{"compound": "tetragonal AgErTe2 (100) surface", "space_group": "P-421m, tetragonal", "system": "3.5 Å film", "method": "GGA-PBEsol", "mean nearest-neighbour (NN) spacing [angstrom]": 2.709, "slab thickness between the outermost nuclei [angstrom]": 2.865, "minimum interatomic distance [angstrom]": 2.594}
{"compound": "VTlF2", "system": "(11-20) film, about 10 Å thick (on the ordered crystal's own axes), with Al for the outermost Tl", "method": "GGA-PBEsol", "mean nearest-neighbour (NN) spacing [angstrom]": 2.208, "out-of-plane distance between the outermost atoms [angstrom]": 8.052, "minimum distance d_min from a substitution site to any atom in the rest of the slab [angstrom]": 2.770}
{"compound": "Cu2CdSiSe3Te", "space_group": "Cm", "system": "(010) surface, 4.1 Å film", "method": "HSE", "mean nearest-neighbour (NN) spacing [angstrom]": 2.385, "slab thickness between the outermost nuclei [angstrom]": 3.769, "minimum interatomic distance [angstrom]": 2.299}
{"compound": "Ga3MnCa3Ge2", "system": "(10-10)-oriented slab, about 12 Å thick (on the ordered crystal's own axes), with Y for the outermost Ca", "method": "GGA-PBEsol", "mean nearest-neighbour (NN) spacing [angstrom]": 2.726, "out-of-plane distance between the outermost atoms [angstrom]": 10.56, "minimum distance d_min from a substitution site to any atom in the rest of the slab [angstrom]": 2.747}
{"compound": "YZrCu2Ga2", "space_group": "P-6m2", "system": "(11-20) surface, 4.2 Å film", "method": "r²SCAN", "mean nearest-neighbour (NN) spacing [angstrom]": 2.610, "slab thickness between the outermost nuclei [angstrom]": 2.408, "minimum interatomic distance [angstrom]": 2.517}
{"compound": "AlGaAu2Ca", "system": "(100)-oriented slab, about 8 Å thick, with In for the outermost Al", "method": "GGA-PBEsol", "mean nearest-neighbour (NN) spacing [angstrom]": 2.681, "out-of-plane distance between the outermost atoms [angstrom]": 7.175, "minimum distance d_min from a substitution site to any atom in the rest of the slab [angstrom]": 2.776}
{"compound": "cubic CaSrSi (110) surface", "space_group": "F-43m, cubic", "system": "7.8 Å film", "method": "HSE", "mean nearest-neighbour (NN) spacing [angstrom]": 3.108, "slab thickness between the outermost nuclei [angstrom]": 5.417, "minimum interatomic distance [angstrom]": 3.033}
{"compound": "monoclinic In6NiRh5 (001) surface", "space_group": "P2/m, monoclinic", "system": "13.7 Å film", "method": "r²SCAN", "mean nearest-neighbour (NN) spacing [angstrom]": 2.706, "slab thickness between the outermost nuclei [angstrom]": 11.74, "minimum interatomic distance [angstrom]": 2.629}
{"compound": "Ti2TaZn6", "space_group": "P6/mmm", "system": "(10-10) surface, 6.3 Å film", "method": "r²SCAN", "mean nearest-neighbour (NN) spacing [angstrom]": 2.584, "slab thickness between the outermost nuclei [angstrom]": 4.434, "minimum interatomic distance [angstrom]": 2.478}
{"compound": "cubic NiHfGe (110) surface", "space_group": "F-43m, cubic", "system": "12.3 Å film", "method": "r²SCAN", "mean nearest-neighbour (NN) spacing [angstrom]": 2.464, "slab thickness between the outermost nuclei [angstrom]": 10.28, "minimum interatomic distance [angstrom]": 2.405}
{"compound": "monoclinic HfY2MgO6 (010) surface", "space_group": "P21/c, monoclinic", "system": "5.7 Å film", "method": "HSE", "mean nearest-neighbour (NN) spacing [angstrom]": 2.029, "slab thickness between the outermost nuclei [angstrom]": 5.069, "minimum interatomic distance [angstrom]": 1.953}
{"compound": "GaZnSc2", "system": "(110)-oriented slab, about 9 Å thick, with Al for the outermost Ga", "method": "GGA-PBEsol", "mean nearest-neighbour (NN) spacing [angstrom]": 2.841, "out-of-plane distance between the outermost atoms [angstrom]": 7.249, "minimum distance d_min from a substitution site to any atom in the rest of the slab [angstrom]": 2.879}
{"compound": "InSnBi", "space_group": "I4mm", "system": "(100) surface, 5.4 Å film", "method": "r²SCAN", "mean nearest-neighbour (NN) spacing [angstrom]": 3.157, "slab thickness between the outermost nuclei [angstrom]": 3.625, "minimum interatomic distance [angstrom]": 3.024}
{"compound": "rhombohedral ordered LaTe0.75S0.25 (11-20) surface", "space_group": "R-3m, rhombohedral", "system": "10.9 Å film", "method": "r²SCAN", "mean nearest-neighbour (NN) spacing [angstrom]": 3.058, "slab thickness between the outermost nuclei [angstrom]": 9.455, "minimum interatomic distance [angstrom]": 2.817}
{"compound": "NiAl4", "space_group": "I4/mmm", "system": "(110) surface, 7.8 Å film", "method": "r²SCAN", "mean nearest-neighbour (NN) spacing [angstrom]": 2.570, "slab thickness between the outermost nuclei [angstrom]": 6.115, "minimum interatomic distance [angstrom]": 2.369}
{"compound": "BaTeO4", "space_group": "P21/c", "system": "(001) surface, 6.8 Å film", "method": "HSE", "mean nearest-neighbour (NN) spacing [angstrom]": 2.011, "slab thickness between the outermost nuclei [angstrom]": 4.751, "minimum interatomic distance [angstrom]": 1.827}
{"compound": "Ir2YO6", "system": "(11-20)-oriented slab, about 10 Å thick (on the ordered crystal's own axes), with N for the outermost O", "method": "GGA-PBEsol", "mean nearest-neighbour (NN) spacing [angstrom]": 1.927, "out-of-plane distance between the outermost atoms [angstrom]": 9.729, "minimum distance d_min from a substitution site to any atom in the rest of the slab [angstrom]": 1.695}
{"compound": "orthorhombic Hg2MgSSe2 (010) surface", "space_group": "Cmc21, orthorhombic", "system": "3.6 Å film", "method": "HSE", "mean nearest-neighbour (NN) spacing [angstrom]": 2.466, "slab thickness between the outermost nuclei [angstrom]": 1.975, "minimum interatomic distance [angstrom]": 2.373}
{"compound": "SrIn8", "space_group": "I4/mmm", "system": "(100) surface, 19.6 Å film", "method": "r²SCAN", "mean nearest-neighbour (NN) spacing [angstrom]": 3.093, "minimum interatomic distance [angstrom]": 2.923}
{"compound": "orthorhombic Sn2RhCa (001) surface", "space_group": "Cmcm, orthorhombic", "system": "14.9 Å film", "method": "r²SCAN", "mean nearest-neighbour (NN) spacing [angstrom]": 2.754, "slab thickness between the outermost nuclei [angstrom]": 14.06, "minimum interatomic distance [angstrom]": 2.634}
{"compound": "GaCuIrV", "system": "(110)-oriented slab, about 10 Å thick, with Ag for the outermost Cu", "method": "GGA-PBEsol", "mean nearest-neighbour (NN) spacing [angstrom]": 2.493, "out-of-plane distance between the outermost atoms [angstrom]": 9.816, "minimum distance d_min from a substitution site to any atom in the rest of the slab [angstrom]": 2.659}
{"compound": "tetragonal Ru2CaGeAs (100) surface", "space_group": "I4mm, tetragonal", "system": "8.4 Å film", "method": "r²SCAN", "mean nearest-neighbour (NN) spacing [angstrom]": 2.544, "slab thickness between the outermost nuclei [angstrom]": 6.510, "minimum interatomic distance [angstrom]": 2.365}
{"compound": "tetragonal PtCs4O4 (100) surface", "space_group": "I4/m, tetragonal", "system": "8.5 Å film", "method": "r²SCAN", "mean nearest-neighbour (NN) spacing [angstrom]": 2.335, "slab thickness between the outermost nuclei [angstrom]": 7.987, "minimum interatomic distance [angstrom]": 1.924}
{"compound": "Ba4SrZn5", "space_group": "P4/mmm", "system": "(110) surface, 8.4 Å film", "method": "r²SCAN", "mean nearest-neighbour (NN) spacing [angstrom]": 3.381, "slab thickness between the outermost nuclei [angstrom]": 5.838, "minimum interatomic distance [angstrom]": 3.211}
{"compound": "orthorhombic GaZn2LaGe (100) surface", "space_group": "Imm2, orthorhombic", "system": "8.5 Å film", "method": "r²SCAN", "mean nearest-neighbour (NN) spacing [angstrom]": 2.680, "slab thickness between the outermost nuclei [angstrom]": 6.947, "minimum interatomic distance [angstrom]": 2.491}
{"compound": "hexagonal AuAgBa2As2 (11-20) surface", "space_group": "P-6m2, hexagonal", "system": "4.5 Å film", "method": "r²SCAN", "mean nearest-neighbour (NN) spacing [angstrom]": 2.738, "slab thickness between the outermost nuclei [angstrom]": 2.486, "minimum interatomic distance [angstrom]": 2.506}
{"compound": "CaCu2Si", "space_group": "R-3m", "system": "(10-10) surface, 7.1 Å film", "method": "r²SCAN", "mean nearest-neighbour (NN) spacing [angstrom]": 2.466, "slab thickness between the outermost nuclei [angstrom]": 6.291, "minimum interatomic distance [angstrom]": 2.306}
{"compound": "monoclinic ordered Mg0.2Cd0.8Se (010) surface", "space_group": "Cm, monoclinic", "system": "6.4 Å film", "method": "HSE", "mean nearest-neighbour (NN) spacing [angstrom]": 2.581, "slab thickness between the outermost nuclei [angstrom]": 4.646, "minimum interatomic distance [angstrom]": 2.510}
{"compound": "monoclinic AlScO3 (010) surface", "space_group": "P21/m, monoclinic", "system": "8.1 Å film", "method": "HSE", "mean nearest-neighbour (NN) spacing [angstrom]": 1.819, "slab thickness between the outermost nuclei [angstrom]": 6.623, "minimum interatomic distance [angstrom]": 1.683}
{"compound": "tetragonal Nb2TiHfGe2 (100) surface", "space_group": "I4mm, tetragonal", "system": "3.8 Å film", "method": "r²SCAN", "mean nearest-neighbour (NN) spacing [angstrom]": 2.627, "slab thickness between the outermost nuclei [angstrom]": 2.136, "minimum interatomic distance [angstrom]": 2.497}
{"compound": "tetragonal Pt2RhTi3 (110) surface", "space_group": "P4/mmm, tetragonal", "system": "8.0 Å film", "method": "r²SCAN", "mean nearest-neighbour (NN) spacing [angstrom]": 2.640, "slab thickness between the outermost nuclei [angstrom]": 6.533, "minimum interatomic distance [angstrom]": 2.483}
{"compound": "tetragonal CuPd2Ta (100) surface", "space_group": "I4/mmm, tetragonal", "system": "7.7 Å film", "method": "r²SCAN", "mean nearest-neighbour (NN) spacing [angstrom]": 2.638, "slab thickness between the outermost nuclei [angstrom]": 5.792, "minimum interatomic distance [angstrom]": 2.629}